According to r2SCAN, Nb3Zn3N in Fd-3m has a wavelength (dip in reflectance) of 440 nm and a reflectance (dip in reflectance) of 45 %.

At the r2SCAN level, ScNiSn in P-62m shows a wavelength (dip in reflectance) of 440 nm and a reflectance (dip in reflectance) of 49 %.

At the r2SCAN level, Ti5Mn4Ga in P4/mmm shows a wavelength (dip in reflectance) of 460 nm and a reflectance (dip in reflectance) of 52 %.

According to r2SCAN, Ba2CaAg2 in P4/mbm has a wavelength (dip in reflectance) of 460 nm and a reflectance (dip in reflectance) of 41 %.

At the r2SCAN level, V6GaSn in Pm-3 shows a wavelength (dip in reflectance) of 660 nm and a reflectance (dip in reflectance) of 54 %.

According to r2SCAN, LiMgPtGe in F-43m has a wavelength (dip in reflectance) of 560 nm and a reflectance (dip in reflectance) of 12 %.

At the r2SCAN level, LaCo2As2 in P4/nmm shows a wavelength (dip in reflectance) of 510 nm and a reflectance (dip in reflectance) of 37 %.

At the r2SCAN level, SrPd6Si4 in P-6m2 shows a wavelength (dip in reflectance) of 470 nm and a reflectance (dip in reflectance) of 42 %.

At the r2SCAN level, SrMgPt2Ga2 in P-3m1 shows a wavelength (dip in reflectance) of 400 nm and a reflectance (dip in reflectance) of 40 %.

At the r2SCAN level, YNiPdSn in F-43m shows a wavelength (dip in reflectance) of 400 nm and a reflectance (dip in reflectance) of 29 %.

At the r2SCAN level, LaRhGa2Si in Imm2 shows a wavelength (dip in reflectance) of 670 nm and a reflectance (dip in reflectance) of 50 %.

At the r2SCAN level, Sc2Pt4GaAl in P4/mmm shows a wavelength (dip in reflectance) of 460 nm and a reflectance (dip in reflectance) of 29 %.

At the r2SCAN level, Zr6Ir5Cu in Immm shows a wavelength (dip in reflectance) of 470 nm and a reflectance (dip in reflectance) of 36 %.

At the r2SCAN level, Ta2V3Ge in R-3m shows a wavelength (dip in reflectance) of 700 nm and a reflectance (dip in reflectance) of 55 %.

According to r2SCAN, YScPd2Ga2 in P-3m1 has a wavelength (dip in reflectance) of 490 nm and a reflectance (dip in reflectance) of 39 %.

At the r2SCAN level, SrAu3In3 in Pmmn shows a wavelength (dip in reflectance) of 520 nm and a reflectance (dip in reflectance) of 57 %.

According to r2SCAN, BaRhSn3 in I4mm has a wavelength (dip in reflectance) of 560 nm and a reflectance (dip in reflectance) of 47 %.

At the r2SCAN level, Ba2Mg6In3 in P-62m shows a wavelength (dip in reflectance) of 570 nm and a reflectance (dip in reflectance) of 48 %.

According to r2SCAN, ScPtP in P-6m2 has a wavelength (dip in reflectance) of 610 nm and a reflectance (dip in reflectance) of 38 %.

At the r2SCAN level, CuPdIrS4 in Imma shows a wavelength (dip in reflectance) of 520 nm and a reflectance (dip in reflectance) of 33 %.

According to r2SCAN, Mg3Au4Al7 in C2/m has a wavelength (dip in reflectance) of 600 nm and a reflectance (dip in reflectance) of 67 %.

At the r2SCAN+rVV10 level, PdTi2Se6 in C2/m shows a wavelength (dip in reflectance) of 590 nm and a reflectance (dip in reflectance) of 36 %.

At the r2SCAN level, LaOs4B4 in P42/n shows a wavelength (dip in reflectance) of 740 nm and a reflectance (dip in reflectance) of 46 %.

According to r2SCAN, Fe6CoNi in R-3m has a wavelength (dip in reflectance) of 410 nm and a reflectance (dip in reflectance) of 48 %.

At the r2SCAN level, Sr2Zn4In3Sn in P-4m2 shows a wavelength (dip in reflectance) of 490 nm and a reflectance (dip in reflectance) of 54 %.

According to r2SCAN, La2Pt4GaAl in P-3m1 has a wavelength (dip in reflectance) of 500 nm and a reflectance (dip in reflectance) of 40 %.

At the r2SCAN level, SrRuZnP in P4/nmm shows a wavelength (dip in reflectance) of 400 nm and a reflectance (dip in reflectance) of 35 %.

According to r2SCAN, La4Ag2ZnAl in R-3m has a wavelength (dip in reflectance) of 560 nm and a reflectance (dip in reflectance) of 55 %.

According to r2SCAN, Nb3Se3S in P63/m has a wavelength (dip in reflectance) of 700 nm and a reflectance (dip in reflectance) of 40 %.

At the r2SCAN level, AuGeTe in Pca21 shows a wavelength (dip in reflectance) of 480 nm and a reflectance (dip in reflectance) of 53 %.

According to r2SCAN, Ru3Ir5 in Pmm2 has a wavelength (dip in reflectance) of 630 nm and a reflectance (dip in reflectance) of 65 %.

At the r2SCAN level, Sc6Ru5In in Immm shows a wavelength (dip in reflectance) of 480 nm and a reflectance (dip in reflectance) of 40 %.